Simulation summary

CaTiBi in P4/nmm, no. 129 by r2SCAN -> magnetization M 0.0 μB per atom
AlBP2O8 in C2, no. 5 by r2SCAN -> magnetization M 0.0 μB per atom
KMg2Si2 in I4/mmm, no. 139 by PBE -> magnetization M 0.0 μB per atom
Y2SiBr2 in R-3m, no. 166 by r²SCAN+rVV10 -> magnetization M 0.0 μB per atom
VSb2 in I4/mcm, no. 140 by PBEsol -> magnetization M 0.0 μB per atom
TaNbS in P4mm by r²SCAN+rVV10 -> magnetization M 0.0 μB per atom
CsBF4 in P4/nbm, no. 125 by HSE06 -> magnetization M 0.0 μB per atom
Fe5F12 in Cmmm, no. 65 by r²SCAN+U (remark: the magnetic order is undecided) -> magnetization M 0.4 μB per atom
La2YMn3O9 in Pnma, no. 62 by r²SCAN+U (remark: the magnetic order is undecided) -> magnetization M 0.8 μB per atom
Mn2CoNi in P4/mmm, no. 123 by PBE -> magnetization M 2.2 μB per atom
Rb2NiF4 in I4/mmm by r2SCAN -> magnetization M 0.0 μB per atom
RuI2F4 in C2/m, no. 12 by r²SCAN+rVV10 -> magnetization M 0.0 μB per atom
MgNi in P4/mmm, no. 123 by PBE -> magnetization M 0.0 μB per atom
delafossite CuAlO2 in R-3m by r2SCAN -> magnetization M 0.0 μB per atom
Fe3GeH in Pm-3m, no. 221 by r2SCAN -> magnetization M 1.6 μB per atom
LiCoAlF6 in P312, no. 149 by r²SCAN+U -> magnetization M 0.0 μB per atom
NiCrVO5 in C2/c, no. 15 by r²SCAN+U (remark: the magnetic order is undecided) -> magnetization M 0.0 μB per atom
K3Fe2Te4F in Imm2, no. 44 by r²SCAN+rVV10 -> magnetization M 0.0 μB per atom
Cs3Co2O5 in P1, no. 1 by r²SCAN+U -> magnetization M 0.1 μB per atom
CoPd2Cl6 in P-31m, no. 162 by r²SCAN+U -> magnetization M 0.0 μB per atom
braggite PdPt3S4 by HSEsol -> magnetization M 0.0 μB per atom
O3-KCrS2 by r2SCAN (remark: the magnetic order is undecided) -> magnetization M 0.8 μB per atom
Sr2AuGa3 in P-6m2, no. 187 by r2SCAN -> magnetization M 0.0 μB per atom
VOF2 in Fdd2 by r2SCAN -> magnetization M 0.2 μB per atom